DFT results

TlNaCs$_{2}$F$_{6}$ (space group Fm$\bar{3}$m) | B3LYP | volume: 19.2 Å³ per atom
KRbCs$_{2}$F$_{4}$ (space group P2/m) | PET-MAD-S 1.6+D3(BJ) (machine-learned potential) | volume: 23.3 Å³ per atom